| compound | symmetry | case | functional | remark | defect formation enthalpy ΔH_f [eV] |
|---|---|---|---|---|---|
| monoclinic Pt5In | #12 | neutral Pt vacancy (V_Pt) (site 3 of 3), 36-atom host supercell, In-rich regime | PBEsol | - | 0.3 |
| tetragonal CaRuIrSi2 | #119 | neutral Ca vacancy (V_Ca), 25 atoms per supercell, pure elements as reference | r²SCAN-L | doubtful: it includes the strain energy of another functional's geometry | 3.5 |
| HfZrInAl | P4mm | neutral Hf interstitial, 32-atom cell, from the pure elements | PET-OMat-S (machine-learned potential) | - | 4.1 |
| tetragonal BaPd4SnP2 | #123 | neutral Pd antisite on the Sn site (Pd_Sn), 32 atoms per supercell, pure elements as reference | optB88-vdW | doubtful: it includes the strain energy of another functional's geometry | 1.1 |
| trigonal Zr3RuZn2 | #164 | neutral B in an interstitial position (B_i), 36 atoms per supercell, pure elements as reference | r2SCAN | doubtful | 0.0 |
| rhombohedral YFeGe2 | #166 | neutral Ge antisite on the Fe site (Ge_Fe), 32 atoms per supercell, pure elements as reference | HSE06 | not the ground state; doubtful: it includes the strain energy of another functional's geometry | 1.0 |
| trigonal ZrTaC2 | #156 | neutral Zr antisite on the Ta site (Zr_Ta) (site 1 of 3), 36 atoms per supercell, pure elements as reference | HSE06 | doubtful: it includes the strain energy of another functional's geometry | -0.7 |
| Al2GeSiO7 | Cc | neutral Ge-on-Si antisite, 44-atom cell, from the pure elements | HSE06 | - | 3.6 |
| In6PAs2Sb3 | Cm | neutral As vacancy (site 2 of 2), 24-atom cell, from the pure elements | optB86b-vdW | doubtful: it includes the strain energy of another functional's geometry | 1.8 |
| monoclinic MgCdSeTe | #9 | neutral Xe in an interstitial position (Xe_i), 32 atoms per supercell, pure elements as reference | HSE06 | - | 3.5 |
| TaWMo2N4 | C2 | neutral Mo vacancy (site 2 of 2), 24-atom cell, from the pure elements | mBEEF | doubtful: it includes the strain energy of another functional's geometry | -1.7 |
| trigonal K3BiAs6Se12 | #147 | neutral H in an interstitial position (H_i), 44 atoms per supercell, pure elements as reference | LDA | doubtful: it includes the strain energy of another functional's geometry | 0.8 |
| tetragonal Ti3CuZn2 | #123 | neutral Cu antisite on the Zn site (Cu_Zn), 24 atoms per supercell, pure elements as reference | PBEsol | - | 0.4 |
| tetragonal Sc2NbZn | #123 | neutral Sc antisite on the Nb site (Sc_Nb), 32 atoms per supercell, pure elements as reference | r²SCAN+SOC | doubtful: it includes the strain energy of another functional's geometry | -0.2 |
| tetragonal LiSrP | #129 | neutral Sr vacancy (V_Sr), 24 atoms per supercell, pure elements as reference | PBEsol | doubtful: it includes the strain energy of another functional's geometry | 3.8 |
| tetragonal Ti5Pt4Pd | #123 | neutral Ti vacancy (V_Ti) (site 2 of 3), 40 atoms per supercell, pure elements as reference | PBEsol | - | 2.5 |